DFT results

At the RPBE on r2SCAN geometries level, diffusion of interstitial Ru in Ta (space group P42/mnm) (remark: the same calculation in r2SCAN missed its lab check) shows an energy of the highest transition state relative to the substitutional impurity of 4.18 eV.